Within r²SCAN, an extra Pd atom in amorphous TaN (relaxed from the largest voids, mean over sites) (remark: a learned potential made the glass) is found to have a net Bader charge on Pd at the saddle point of the lowest-barrier jump of -0.30 e, an atomic volume of Pd from Bader analysis, saddle point of the easiest hop of 17.8 Å3, a magnetic moment of Pd at the saddle point of the lowest-barrier hop of 0.0 Bohr magnetons and a NN distance of Pd (saddle point, lowest-barrier hop) of 2.12 Å.
Within r²SCAN, Pd diffusion by exchange with a vacancy in NiAl [Pm-3m] (on Al's site, paired with a vacancy of Al) is found to have a net Bader charge of the Pd atom in the transition state of -1.97 e, a m_Pd at the TS of 0.0 Bohr magnetons, a V_rel (saddle point) of 2.0 Å3, a d_min(Pd-Al) at the TS of 2.37 Å and a d_min(Pd-Ni) at the TS of 2.55 Å.
Substitutional Pd on the Sc sublattice at an anti-phase boundary on (111) in Al3Sc [Pm-3m] (with a shift of 1/2[1-10]) was studied in r²SCAN (VASP), where its Bader charge on Pd at the site closest to the fault plane equals -2.0 e, its d_min(Pd–Al) at the site closest to the fault plane equals 2.588 Å, its Pd off-site displacement (site nearest the fault plane) equals 0.35 Å, its Bader charge on Pd in the bulk-like region far from the fault equals -2.2 e, its distance from Pd to its nearest Al neighbor in the bulk-like region far from the fault equals 2.521 Å and its off-center displacement of Pd far from the fault equals 0.62 Å.
Within r²SCAN on r²SCAN+rVV10 geometries, a surface Pd atom (bonded to 9 Pd; level with the surface's top heavy atom; one of 16 alike) of clean Pd(111) is found to have a Pd Bader charge (ground state) of -0.04 e and a Bader charge on Pd in the core-hole state, including the charge of the hole of 0.15 e.
Within r²SCAN, Pd diffusion by exchange with a vacancy in CuAl2 [I4/mcm] (on Al's site, paired with a vacancy of Al) is found to have a net Bader charge of the Pd atom in the transition state of -1.03 e, a m_Pd at the TS of 0.0 Bohr magnetons, a V_rel (saddle point) of -3.3 Å3, a d_min(Pd-Cu) at the TS of 2.48 Å and a d_min(Pd-Al) at the TS of 2.56 Å.
single Pd atom on suspended single-layer 1T-HfS2 with one V_S in the top face (where it lands from above) was studied in r²SCAN+rVV10, where its q_Bader(Pd) equals -0.79 e, its Hirshfeld spin moment of Pd equals 0.00 Bohr magnetons, its total spin moment of the cell equals 0 Bohr magnetons and its closest Pd–Hf distance equals 2.65 Å.
a single Pd atom on free-standing graphene with a V_C monovacancy, 2% biaxial tensile strain (where it lands) was studied in r²SCAN+rVV10, where its q_Bader(Pd) equals 0.42 e, its Hirshfeld spin moment of Pd equals 0.00 Bohr magnetons, its total spin moment of the cell equals 0 Bohr magnetons and its closest Pd–C distance equals 1.93 Å.
Within r²SCAN+rVV10, a single Pd adatom on free-standing pristine monolayer h-BN under 4% biaxial tensile strain (where it lands) is found to have a q_Bader(Pd) of 0.07 e, a Hirshfeld spin moment of Pd of 0.00 Bohr magnetons, a total spin moment of the cell of 0 Bohr magnetons and a closest Pd–N distance of 2.09 Å.
Ru-site Pd at the energy barrier top for 1/3[1-100] shear on (0001) in Ru [P6_3/mmc] was studied in r²SCAN, where its Bader charge on Pd at the site closest to the fault plane equals -0.29 e, its distance between palladium and its closest atom, for Pd on the site nearest the fault plane equals 2.667 Å, its Bader charge on Pd in the bulk-like region far from the fault equals -0.28 e, its nearest-neighbor distance of Pd far from the fault equals 2.675 Å and its relaxation volume far from the fault equals 1.1 Å3.
Within r²SCAN, cleavage through a sheet of Pd on Al sites in the (111) plane of Al [Fm-3m] (3.63 Pd per nm² or 1 per 4 primitive cells of the plane, neutral cell, cut between atomic planes 2.30 Å apart, with Pd in the crystal before cleaving) is found to have a Pd Bader charge of -1.83 e, a nearest Pd–Al separation of 2.776 Å and a length increase ΔL perpendicular to the sheet of -0.07 Å.
amorphous Ta50Si20N30 with one Ta atom replaced by Pd (mean over sites) was studied in r²SCAN (remark: a learned potential made the glass), where its q_Bader(Pd) equals -0.59 e, its atomic volume of Pd from Bader analysis equals 17.8 Å3, its magnetic moment of the palladium atom, m(Pd) equals 0.0 Bohr magnetons and its d_min(Pd–X), X = any neighbouring atom equals 2.21 Å.
one Pd atom on free-standing pristine monolayer 1T-PtSe2 (where it lands) was studied in r²SCAN+rVV10, where its q_Bader(Pd) equals 0.13 e, its Hirshfeld spin moment of Pd equals 0.00 Bohr magnetons, its total spin moment of the cell equals 0 Bohr magnetons, its closest Pd–Se distance equals 2.53 Å and its closest Pd–Pt distance equals 2.82 Å.